the reaction RhF6* → RhF5* + F* on Rh(111) precovered with 11.9 Al per nm², 1.01 nm² cell | rev-vdW-DF2 (remark: this method missed its lab check on clean surfaces' barriers; the search may have missed a lower arrangement of the layer; further bonds break past the saddle) | transition-state energy referenced to the vapor-phase reactant: -8.60 eV | ΔEa,app (covered − clean), with gas-phase reference states: -4.83 eV
elementary step CH3CH2I* → C2H5* + I* on CH2CHCHCH2-covered Mo(110) with 1.8 preadsorbed CH2CHCHCH2 per nm², surface cell area 1.12 nm² | RPBE//rev-vdW-DF2 (remark: the layer has a lower arrangement that the search missed; any barrier to entering the layer is left out; the saddle is mainly another motion than the bond's breaking; further bonds break past the saddle) | transition-state energy referenced to the vapor-phase reactant: -0.08 eV
step HCOOH* → COOH* + H* on TMM-precovered Ru(10-15) (2.2 TMM/nm²), 1.35 nm² cell, tmm: trimethylenemethane | optB88-vdW//rev-vdW-DF2 (remark: the same calculation in rev-vdW-DF2 missed its lab check on clean surfaces' barriers; the layer has a lower arrangement that the search missed; the barrier may be too high, as the path starts above the reactants' lowest state; counts from the reactant's rearranged layer; the top may be too high, as its layer is in a higher form than the reactant's; the search may have missed a lower arrangement of the layer; any barrier to entering the layer is left out) | transition-state energy referenced to the vapor-phase reactant: -0.68 eV
the reaction Ir(EtCp)(cod)* → Ir(cod)* + (EtCp)* on Ir(211) precovered with 5.5 H per nm², 1.82 nm² cell, cod: 1,5-cyclooctadiene | r²SCAN+rVV10//rev-vdW-DF2 (remark: the same calculation in rev-vdW-DF2 missed its lab check on clean surfaces' barriers; the barrier may be far too high, as the path may not begin at the reactant's lowest pose; any barrier to entering the layer is left out; DFT didn't follow the whole path) | transition-state energy referenced to the vapor-phase reactant: -0.96 eV